{"formula": "K4SnO4", "sg": "P-1", "case": "Sr_K defect (site 4 of 4), 1 in 16", "xc": "r²SCAN+rVV10", "substitution energy [eV]": -1.0}
{"formula": "ZrMnZn4", "sg": "F-43m", "case": "neutral O_i defect, 24-atom cell", "xc": "HSE12", "average DOS within approximately ±0.4 eV of the Fermi level [states/eV per atom]": 0.323, "spin polarisation of the electronic states near the Fermi level [%]": -17.65, "total spin moment m_s of the cell [μB]": 8.21, "largest single-site spin moment (m_max) [μB]": 4.199}
{"formula": "(1 0 1) Hf4MoPd surface", "sg": "P4/mmm", "case": "9.4 Å film", "xc": "PBEsol+DMFT", "max. long-lived d moment (PM state) [μB]": 0.274, "max. d-shell μ_inst [μB]": 1.789, "mass enhancement factor": 1.065}
{"formula": "(0 0 1) Hf5Ru6Sn surface", "sg": "Immm", "case": "6.8 Å film", "xc": "optB88-vdW", "remark": "doubtful: it includes the strain energy of another functional's geometry", "specific surface energy [J/m^2]": 2.7}
{"formula": "Y2MnSnO6", "sg": "R3", "case": "neutral H_i defect, 40-atom cell, from the pure elements", "xc": "DFT-HSE06", "remark": "doubtful: it includes the strain energy of another functional's geometry", "energy of formation [eV]": 1.9}
{"formula": "VSe2", "sg": "P63/mmc", "xc": "rVV10", "average volume per atom [Å³ per atom]": 21}
{"formula": "YCu3Ga2", "sg": "P63/mmc", "case": "Si_Ga defect, 1 in 12", "xc": "r²SCAN+D3(BJ)-ATM", "average DOS within approximately ±0.4 eV of the Fermi level [states/eV per atom]": 0.388}
{"formula": "wurtzite CdSe", "case": "Mn_Cd defect, 1 in 18", "xc": "sX-LDA", "computed widest band gap in the vicinity of the Fermi level [eV]": 1.309, "computed HOMO-LUMO energy gap ΔE_HL [eV]": 1.309, "total spin moment m_s of the cell [μB]": 5, "largest single-site spin moment (m_max) [μB]": 4.682, "experimental value": "undoped CdSe (P63mc): band gap = 1.8 eV (295 K)"}
{"formula": "TlCO2H", "case": "(001)-oriented film, about 9 Å thick, with Se for the outermost O", "xc": "DFT-r2SCAN", "E_vac − E_CBM [eV]": 3.6}
{"formula": "CaMg2Ir", "sg": "Cmcm", "case": "Pb_Mg defect, 1 in 16", "xc": "DFT-r2SCAN", "average DOS within approximately ±0.4 eV of the Fermi level [states/eV per atom]": 0.445}
{"formula": "La2AgCu3Al4", "sg": "P-4m2", "case": "neutral Cu_Al defect (site 3 of 3), 30-atom cell, from the pure elements", "xc": "PET-OMat-S (machine-learned potential)", "energy of formation [eV]": 0.9}
{"formula": "Ir2Pt", "sg": "I4/mmm", "case": "(100) surface, 5.5 Å film", "xc": "HSEsol+SOC", "remark": "doubtful: it includes the strain energy of another functional's geometry", "specific surface energy [J/m^2]": 3.1}
{"formula": "Mn3Si", "sg": "P4/mmm", "case": "Ge_Si defect, 1 in 8", "xc": "DFT-PBEsol", "average DOS within approximately ±0.4 eV of the Fermi level [states/eV per atom]": 1.154, "spin polarisation of the electronic states near the Fermi level [%]": 55.34}
{"formula": "Rb2NaMnO4", "sg": "P21/m", "case": "Ru substituting for Mn, 1 in 4", "xc": "DD-RSH-CAM", "computed widest band gap in the vicinity of the Fermi level [eV]": 4.205, "computed HOMO-LUMO energy gap ΔE_HL [eV]": 4.205, "total spin moment m_s of the cell [μB]": 7, "largest single-site spin moment (m_max) [μB]": 2.329}
{"formula": "Sr3WO6", "sg": "R-3", "case": "Ta substituting for W (site 1 of 2), 1 in 4", "xc": "DFT (LDA)", "total spin moment m_s of the cell [μB]": 0.957, "largest single-site spin moment (m_max) [μB]": 0.087}
{"formula": "Zn2SnSe3S", "sg": "Cm", "xc": "HSEsol", "remark": "doubtful: it includes the strain energy of another functional's geometry", "energy relative to the composition-weighted average of Zn2SnSe4 and Zn2SnS4 in their P-42m forms [meV/atom]": 3.580}